{"formula": "a-Hf0.7Mg0.3O1.7 in contact with monolayer WSe2", "xc": "DFT (r2SCAN)", "remark": "a learned potential made the glass; this method failed its lab check", "dielectric film density [g/cm³]": 8.001, "relative permittivity of the insulating film at optical frequencies": 3.912}
{"formula": "a-Hf0.6Ti0.4O2 in contact with 4H-SiC", "xc": "DFT (r2SCAN)", "remark": "a learned potential made the glass", "dielectric film density [g/cm³]": 6.734, "relative permittivity of the insulating film at optical frequencies": 4.366}
{"formula": "amorphous Hf0.6Si0.4O1.45N0.36 on InAlAs2", "xc": "DFT (r2SCAN)", "remark": "a learned potential made the glass; this method failed its lab check", "dielectric film density [g/cm³]": 6.475, "relative permittivity of the insulating film at optical frequencies": 3.710}
{"formula": "amorphous DyInO3 on Si", "xc": "DFT (r2SCAN)", "remark": "a learned potential made the glass; this method failed its lab check", "dielectric film density [g/cm³]": 7.558, "relative permittivity of the insulating film at optical frequencies": 4.059}
{"formula": "a-Ta0.6Ti0.4O2.3 in contact with monolayer MoTe2", "xc": "DFT (r2SCAN)", "remark": "a learned potential made the glass; this method failed its lab check", "dielectric film density [g/cm³]": 5.520, "relative permittivity of the insulating film at optical frequencies": 4.055}
{"formula": "amorphous Hf0.8Zr0.2O2 on GaN", "xc": "DFT (r2SCAN)", "remark": "a learned potential made the glass", "dielectric film density [g/cm³]": 8.292, "relative permittivity of the insulating film at optical frequencies": 4.254}
{"formula": "a-Si0.9Zr0.1O2 in contact with 4H-SiC", "xc": "DFT (r2SCAN)", "remark": "a learned potential made the glass", "dielectric film density [g/cm³]": 2.468, "relative permittivity of the insulating film at optical frequencies": 2.275}
{"formula": "amorphous Sc0.6Tb0.4O1.5 on Si", "xc": "DFT (r2SCAN)", "remark": "a learned potential made the glass; this method failed its lab check", "dielectric film density [g/cm³]": 5.551, "relative permittivity of the insulating film at optical frequencies": 4.029}
{"formula": "a-Ga0.6Ba0.4O1.3 in contact with GaN", "xc": "DFT (r2SCAN)", "remark": "a learned potential made the glass", "dielectric film density [g/cm³]": 4.870, "relative permittivity of the insulating film at optical frequencies": 3.148}
{"formula": "a-Si2Ta2O9 in contact with GaAs", "xc": "DFT (r2SCAN)", "remark": "a learned potential made the glass; this method failed its lab check", "dielectric film density [g/cm³]": 4.570, "relative permittivity of the insulating film at optical frequencies": 2.940}
{"formula": "a-Zr0.6Hf0.4O2 in contact with monolayer MoS2", "xc": "DFT (r2SCAN)", "remark": "a learned potential made the glass; this method failed its lab check", "dielectric film density [g/cm³]": 6.857, "relative permittivity of the insulating film at optical frequencies": 4.459}
{"formula": "a-Sn0.7Hf0.3O2 in contact with GaN", "xc": "DFT (r2SCAN)", "remark": "a learned potential made the glass", "dielectric film density [g/cm³]": 6.732, "relative permittivity of the insulating film at optical frequencies": 3.863}
{"formula": "a-Zr0.8Sc0.2O1.16N0.5 in contact with GaN", "xc": "DFT (r2SCAN)", "remark": "a learned potential made the glass", "dielectric film density [g/cm³]": 5.097, "relative permittivity of the insulating film at optical frequencies": 5.527}
{"formula": "a-Hf2Y2O7 in contact with Si", "xc": "DFT (r2SCAN)", "remark": "a learned potential made the glass; this method failed its lab check", "dielectric film density [g/cm³]": 7.044, "relative permittivity of the insulating film at optical frequencies": 3.930}
{"formula": "a-Al0.5Si0.5N1.17 in contact with Si", "xc": "DFT (r2SCAN)", "remark": "a learned potential made the glass; this method failed its lab check", "dielectric film density [g/cm³]": 2.800, "relative permittivity of the insulating film at optical frequencies": 3.955}
{"formula": "a-Si0.6Al0.4O0.72N0.72 in contact with GaN", "xc": "DFT (r2SCAN)", "remark": "a learned potential made the glass", "dielectric film density [g/cm³]": 2.559, "relative permittivity of the insulating film at optical frequencies": 2.982}
{"formula": "a-Si0.8Al0.2O1.9 in contact with monolayer MoTe2", "xc": "DFT (r2SCAN)", "remark": "a learned potential made the glass; this method failed its lab check", "dielectric film density [g/cm³]": 2.261, "relative permittivity of the insulating film at optical frequencies": 2.173}
{"formula": "a-Si0.6Ga0.4O1.8 in contact with monolayer MoS2", "xc": "DFT (r2SCAN)", "remark": "a learned potential made the glass; this method failed its lab check", "dielectric film density [g/cm³]": 2.981, "relative permittivity of the insulating film at optical frequencies": 2.413}
{"formula": "amorphous Tm0.9Ti0.1O1.55 on 4H-SiC", "xc": "DFT (r2SCAN)", "remark": "a learned potential made the glass", "dielectric film density [g/cm³]": 8.650, "relative permittivity of the insulating film at optical frequencies": 3.911}
{"formula": "a-Sc0.6Zr0.4O1.24N0.31 in contact with GaN", "xc": "DFT (r2SCAN)", "remark": "a learned potential made the glass", "dielectric film density [g/cm³]": 4.379, "relative permittivity of the insulating film at optical frequencies": 4.901}
{"formula": "a-ZrO2 in contact with GaAs", "xc": "DFT (r2SCAN)", "remark": "a learned potential made the glass; this method failed its lab check", "dielectric film density [g/cm³]": 5.262, "relative permittivity of the insulating film at optical frequencies": 4.525}
{"formula": "a-Ge0.6Mg0.4O1.6 in contact with 4H-SiC", "xc": "DFT (r2SCAN)", "remark": "a learned potential made the glass", "dielectric film density [g/cm³]": 3.734, "relative permittivity of the insulating film at optical frequencies": 2.786}
{"formula": "a-Sn0.6Hf0.4O2 in contact with Si", "xc": "DFT (r2SCAN)", "remark": "a learned potential made the glass; this method failed its lab check", "dielectric film density [g/cm³]": 7.085, "relative permittivity of the insulating film at optical frequencies": 3.920}
{"formula": "a-Al2Be2O5 in contact with GaN", "xc": "DFT (r2SCAN)", "remark": "a learned potential made the glass", "dielectric film density [g/cm³]": 2.587, "relative permittivity of the insulating film at optical frequencies": 2.564}